Simulation summary

formula & symmetry & system & method & remark & result \\
\hline
elementary step CH$_3$OH* → CH$_3$* + OH* over Ir(211) at a (Cp) precoverage of 1.6 per nm² & - & 1.82 nm² cell & RPBE//rev-vdW-DF2 & the clean surface's cell may differ in width & change in apparent activation energy relative to the clean surface, both measured from the gas phase 0.17 eV \\
AlN, layered hexagonal, buckling suppressed by constraint, cation-site dopants Ca (16.7%) and Zr (16.7%) & - & clamped to the wurtzite phase's (0001) plane at -1% biaxial strain, one quasi-random Al32Ca8Zr8N48 cell & DFT-PBEsol & not checked against measurements & a lattice parameter 3.277 Å; cell length c 4.686 Å \\
antiferrodistortive strontium titanate & - & substitutional Ru impurity at the Ti site, net spin 3 μB at charge +1 and 2 μB at charge 0 & DD-r2SCAN + one-dimensional multiphonon theory with HSE06 coupling & the carrier changes its orbital on the way; depends on the cell's size; may include a distortion of the host itself; depends on where the coupling is taken; such values missed their lab check badly, and real capture can be far faster & direct MPE hole capture cross section at 300 K (initial charge 0) 2.2e-20 cm² \\
the reaction cyclo[C(CH3)CH2CH2CH2CH]* → cyclo[C(CH3)CH2CH2CHCH]* + H* on Si-terminated ZrSi2(021) (axes c < a < b) & - & - & RPBE//rev-vdW-DF2 & - & TS energy vs. gas-phase reactant 1.35 eV \\
pristine monoclinic WO$_3$(001) slab after swapping 1.8 O atoms per nm² for 2 Cl atoms each & - & removal of one surface atom as WO2Cl2(g), 1.08 nm² cell & r2SCAN+rVV10 & not checked against measurements; an upper bound & energy cost of removal at the easiest site found, with any ligands abstracted from the surface 3.62 eV \\
gaseous RuHF3 & - & name: trifluorohydridoruthenium & binary-encounter-Bethe (BEB) theory on G0W0 levels//ωB97X-D3(BJ) & not checked against measurements; a ground state's spin is unsure & total EI cross section (12 eV) 0.114 Å²; total EI cross section (15 eV) 0.503 Å²; total EI cross section (20 eV) 2.08 Å²; total EI cross section (30 eV) 4.83 Å²; total EI cross section (50 eV) 7.53 Å²; total EI cross section (70 eV) 8.60 Å² \\
c-boron arsenide & - & H-Si pair (H$_{\mathrm{i}}$–Si$_{\mathrm{As}}$), charge 0, Cs symmetry, local vibrational mode: the highest of 9, mainly a stretch of B-H & RPBE at r2SCAN's lattice & rough, as the stretch pulls hard on its neighbours & harmonic vibrational frequency (64-site supercell, single k-point) 2537 cm-1 \\
p(2×2) asymmetric-dimer phase of bare Ge(100) & - & band of the antisymmetric C-H stretch of CH2 bonded to C and N (the lower in wavenumber of 2 such; one mode per cell) at the reacting site after the step Hf(NEtMe)4 → Hf(NEtMe)3* + NEtMe*, 1.3 nm² cell & rev-vdW-DF2 & the product may have lower forms & harmonic frequency ω 2864 cm-1 \\
the gas-phase abstraction Ru(cod)(CO)3 + CH3 → Ru(cyclo[CH2CH2CHCHCH2CHCHCH])(CO)3 + CH4 & - & cod: 1,5-cyclooctadiene & ωB97X-D3(BJ) & - & Hirshfeld charge q(Ru) in the first product 0.29 e; newly formed C–H bond distance in product 2 1.10 Å; Mayer bond order between the newly bonded C and H atoms in the second product 1.00; Hirshfeld charge on C in the second product -0.17 e \\
fluorine-terminated m-HfO$_2$($\bar{1}$11) with a F surface density of 18.3 nm⁻² & - & reaction Hf* + 4 F* + 4 SiH4(g) → Hf vacancy + HfH4(g) + 4 SiH3F(g) at a top Hf atom (originally bonded to 6 F; already out on the surface, 6.3 Å from its lattice site), in a rebuilt form of the surface, 1.31 nm² cell & HSE06-D3(BJ)//r2SCAN+rVV10 & r2SCAN+rVV10 missed its lab check on which materials etch; the last uptake includes an O atom's return to its site; the surface has many rebuilt forms, and lower ones may exist; the surface is metastable, as it has a lower form & energy of the overall reaction per atom removed 7.28 eV \\
a-InGaO (In:Ga = 1:1) & - & O atom (of a hydroxyl; neighbours In at 2.18 Å (which has 5 O), In at 2.18 Å (6 O), In at 2.39 Å (6 O); H at 0.976 Å; 0.98 Å from the defect) at interstitial H (charge +1; as a hydroxyl; nearest metals In at 2.5 Å, In at 2.6 Å, In at 2.7 Å, Ga at 2.8 Å and Ga at 2.8 Å) & HSE06 on r2SCAN geometries & such values missed their lab check; a learned potential made the glass; includes a lasting rearrangement of the glass & C_Q (e²qQ/h) of ¹⁷O -5.23 MHz; electric field gradient asymmetry parameter 0.58 \\
a Si dangling bond (backed by three C) near the interface of SiO2 on the polar faces of 4H-SiC (model 3) & - & 0.6 Å into the 4H-SiC from interface 1, the Si face, (0001), of 4H-SiC against SiO2, total charge 0, reaction: Si• + HCl → Si-Cl + H & HSE06 + transition-state theory with a kT/h prefactor & one path at one site in one model; the released atom ends up bonded, not free; not checked against measurements & order of magnitude, log10(k/s⁻¹), of the forward rate with zero-point vibrational energy correction at 125 °C 5.7; order of magnitude, log10(k/s⁻¹), of the forward rate with zero-point vibrational energy correction at 400 °C 8.8; common logarithm of the zero-point-corrected back-reaction rate in s⁻¹ at 125 °C -23.4; common logarithm of the zero-point-corrected back-reaction rate in s⁻¹ at 400 °C -8.4 \\
gaseous S(OH) & - & name: hydroxosulfur & G0W0@ωB97X-D3(BJ)//ωB97X-D3(BJ) & not checked against measurements & binding energy of occupied level 7, counted from the highest, with levels of like energy grouped 17.5 eV; binding energy of occupied level 8, counted from the highest, with levels of like energy grouped 18.0 eV; binding energy of occupied level 9, counted from the highest, with levels of like energy grouped 22.1 eV; binding energy of occupied level 10, counted from the highest, with levels of like energy grouped 22.9 eV; binding energy of occupied level 11, counted from the highest, with levels of like energy grouped 33.4 eV \\
bare Ta(110) & - & surface Ta atom (bonded to 10 Ta, and to N of the adsorbate; level with the adsorbate-free surface's top heavy atom; one of 2 alike) beside adsorbed atomic N, coverage 0.81 per nm² & PBEsol ΔSCF on r2SCAN+rVV10 geometries & - & BE(Ta 4f7/2) relative to the Fermi edge with single-line experimental calibration 22.26 eV; XPS chemical shift of Ta 4f7/2 from the substrate component 0.69 eV \\
bare Mo(110) & - & band of the antisymmetric Mo-C stretch of C bonded to Co, three Mo and O (the higher in wavenumber of 2 such; one mode per cell) at the reacting site after the step CoCp(CO)2 → Co(C5H5)(CO)* + CO*, 1.1 nm² cell & r2SCAN+rVV10 & such values missed their lab check in r2SCAN+rVV10; the product may have lower forms & harmonic frequency ω 470 cm-1; harmonic frequency with H replaced by D 469 cm-1 \\
4H-SiC & P63mc & As on Si's site next to P on C's site, on the hexagonal site of C and the quasi-cubic site of Si, net spin 0 μB at charge +2 and 1 μB at charge +1, in a metastable form at charge +2 & DFT-r2SCAN & the same atoms are lower as another defect; one charge is never the lowest (negative U); the pair isn't bound at some charges; this method missed its lab check & (2+/+) double donor level above the valence band 2.06 eV; (2+/+) double donor level below the conduction band 0.55 eV \\
homogeneous gas reaction Sn(CH$_3$)$_4$ + O → Sn(CH$_2$)(CH$_3$)$_3$ + OH (abstraction by O) & - & - & transition-state theory with Eckart tunneling on r2SCAN-D4//ωB97X-D3(BJ) & - & log₁₀ of the second-order rate constant (cm³ molecule⁻¹ s⁻¹) in the infinite-pressure limit at 100 °C -9.3; log₁₀ of the second-order rate constant (cm³ molecule⁻¹ s⁻¹) in the infinite-pressure limit at 200 °C -9.4; log₁₀ of the second-order rate constant (cm³ molecule⁻¹ s⁻¹) in the infinite-pressure limit at 300 °C -9.5; log₁₀ of the second-order rate constant (cm³ molecule⁻¹ s⁻¹) in the infinite-pressure limit at 400 °C -9.6 \\
purple plague & Fm$\bar{3}$m, no. 225 & vacancy-assisted Sc migration, on Al's site, paired with a vacancy of Al & RPBE on r2SCAN geometries & the same calculation in r2SCAN missed its lab check & Q at fixed vacancy concentration 0.77 eV \\
gas-phase dissociative electron attachment e⁻ + Hf(OMe)4(thf) → Hf(OMe)4⁻ + THF & - & thf: tetrahydrofuran & B2GP-PLYP-D3(BJ)//ωB97X-D3(BJ) & not checked against measurements & 0 K thermochemical limit for the reaction 1.43 eV \\
gaseous Ga(C5Me5)Me & - & name: methyl(pentamethylcyclopentadienyl)gallium & binary-encounter-Bethe (BEB) theory on G0W0 levels//ωB97X-D3(BJ) & not checked against measurements & total EI cross section (50 eV) 32.9 Å²; total EI cross section (70 eV) 34.3 Å²; total EI cross section (100 eV) 33.0 Å²; total EI cross section (200 eV) 26.0 Å²; total EI cross section (500 eV) 15.3 Å²; total EI cross section (1000 eV) 9.35 Å² \\
Ga_Si near the SiO$_2$/GaN heterointerface on the polar faces & - & 2.0 Å into the amorphous SiO2 from interface 1, the Ga face, (0001), of GaN against SiO2, at a site bonded to 4 O & DFT-r2SCAN & one site in one model; shallow levels aren't counted & most stable defect charge state with the Fermi energy at the valence-band maximum of GaN 0.00 e; charge state with the lowest formation energy for E$_F$ at the CBM of GaN -1 e \\
hafnium silicate & I4$_1$/amd, no. 141 & Mn in an interstitial position & DD-RSH-CAM & a lower state may be missing; this method missed its lab check & highest stable charge q 4 e; lowest stable charge state -3 e \\
[Mo(H$_2$O)$_6$]³⁺ + C$_6$H$_5$O$_7$³⁻ ⇌ [Mo(C$_6$H$_5$O$_7$)(H$_2$O)$_3$] + 3 H$_2$O (aq) & - & ligand, in any protonation state: citrate & PBE0-D3(BJ)/SMD//B3LYP-D4 with no outer waters & the same calculation in ωB97M-V/SMD missed its lab check; the method's mean absolute error on like measurements is 10.0 log units & binding constant expressed as log10 K at 25 °C 38.0 \\
gas-phase dissociative ionization e⁻ + Mo(MeCp)(NO) → Mo(MeCp) + NO⁺ + 2 e⁻ & - & - & CCSD(T)//ωB97X-D3(BJ) & not checked against measurements; some of this molecule's thresholds have a large triples correction; a ground state's spin is unsure; spin-contaminated & 0 K thermochemical limit for the reaction 12.86 eV \\
a-SiO$_2$ with OH coverage of 4.1 nm⁻² & - & Br atom (in a molecule with no bond to the surface; bonded to Ti; one of 4 alike) of intact adsorbed TiBr4, coverage 0.69 per nm² & PBEsol ΔSCF on r2SCAN+rVV10 geometries & its lab check passed, but had no case like this; one small patch, and a learned potential made the glass; the surface is metastable, as it has a lower form & Br 3d5/2 binding energy (referenced to the vacuum level of the adsorbate-free surface, calibrated to one measured line) 75.26 eV \\
clean GaSb (110) & - & reaction GeH4(g) → GeH3* + H* (dissociative adsorption; GeH3 goes to the Ga atom and H to the Sb atom) at two bonded surface atoms (bare Ga and bare Sb), 1.58 nm² cell & transition-state theory on HSE06-D3(BJ)//r2SCAN+rVV10 & r2SCAN+rVV10 missed its lab check on barriers & common logarithm of the barrier-crossing frequency per free site, in s⁻¹, from the gas at 1 Torr and 400 °C -0.8; common logarithm of the barrier-crossing frequency per free site, in s⁻¹, from the gas at 1 Torr and 550 °C 0.0; common logarithm of the barrier-crossing frequency per free site, in s⁻¹, from the gas at 1 Torr and 700 °C 0.6; base-10 logarithm of the rate constant (s⁻¹) at 400 °C, with the adsorbed state as the initial state 5.2; base-10 logarithm of the rate constant (s⁻¹) at 550 °C, with the adsorbed state as the initial state 6.5; base-10 logarithm of the rate constant (s⁻¹) at 700 °C, with the adsorbed state as the initial state 7.5 \\
the gas-phase ligand exchange GaF3 + SiH(CH3)3 → GaHF2 + SiF(CH3)3 & - & - & transition-state theory with Eckart tunneling on CCSD(T)//ωB97X-D3(BJ) & not checked against measurements; overstated, as the saddle lies below the reactants; its basis overbinds saddles with such heavy atoms, so the barrier is probably too low & log₁₀ of the second-order rate constant (cm³ molecule⁻¹ s⁻¹) in the infinite-pressure limit at 100 °C -12.7; log₁₀ of the second-order rate constant (cm³ molecule⁻¹ s⁻¹) in the infinite-pressure limit at 200 °C -13.1; log₁₀ of the second-order rate constant (cm³ molecule⁻¹ s⁻¹) in the infinite-pressure limit at 300 °C -13.3; log₁₀ of the second-order rate constant (cm³ molecule⁻¹ s⁻¹) in the infinite-pressure limit at 400 °C -13.4 \\
a-InZnO (In:Zn = 1:5) & - & O atom (neighbours Zn at 1.98 Å (which has 4 O), Zn at 2.05 Å (4 O), Zn at 2.05 Å (4 O), In at 2.22 Å (5 O); 2.46 Å from the defect) at an O vacancy (charge +2; the missing O was bonded to 1 In and 3 Zn; nearest metals Zn at 2.2 Å, In at 2.3 Å, Zn at 2.3 Å, Zn at 2.5 Å and Zn at 3.3 Å) & LAK with a full core hole on r2SCAN geometries & such values missed their lab check; a learned potential made the glass & chemical shift of the O K absorption edge onset vs. the same atom with the defect absent -0.23 eV; O K-edge absorption centroid shift relative to the same atom without the defect -0.29 eV \\
NH$_2$/NH-terminated β-Si$_3$N$_4$(0001) (6.0 NH$_2$/nm², 6.0 NH/nm²) & - & etch step (*N)2(*NH)Si(CH3) + H2O(g) → (*N)2(*NH)Si(OH) + CH4(g) (H2O replacing CH3), 1.50 nm² cell & r2SCAN+rVV10 & - & new Si-O bond length in the product 1.64 Å \\
bare monoclinic ZrO2(001) & - & ordered monolayer of the alcohol C10H5F17O (R-OH → RO* + H*, R = 1H,1H,2H,2H-perfluorodecyl, H* on a surface anion) & optB88-vdW on rev-vdW-DF2 geometries & this kind of calculation missed its lab check; at one density or more, the reference surface relaxed to a lower form & packing density with the lowest energy per molecule among 1.86, 2.48 and 3.73 1.86 molecules/nm² \\
nitrogen at the Σ5 (310)[001] symmetric tilt grain boundary in bcc tungsten & - & one solute atom per 0.79 nm² & DFT-PBEsol & only its sign in r2SCAN was checked against measurements & Rice-Wang change in work of separation per solute atom, solute at its most stable site on either fracture surface (negative if embrittling) -1.34 eV \\
the gas-phase dissociative ionization e⁻ + V(NtBu)Cl3 → V(NtBu)Cl2⁺ + Cl + 2 e⁻ & - & - & ωB97M-V//ωB97X-D3(BJ) & not checked against measurements & 0 K thermochemical limit for the reaction 11.98 eV \\